First-principles data

According to DD-RSH-CAM, tungsten at an interstitial site (W_i) in HZO (P-1) (ordered phase of the alloy) has a nearest-neighbor W-O distance (charge state +6) of 1.85 angstrom, a nearest-neighbor W-O distance (charge state +5) of 1.89 angstrom, a nearest-neighbor W-O distance (charge state +4) of 1.94 angstrom, a nearest-neighbor W-O distance (charge state +3) of 2.04 angstrom, a nearest-neighbor W-O distance (charge state +2) of 2.05 angstrom and a nearest-neighbor W-O distance (charge state +1) of 2.09 angstrom.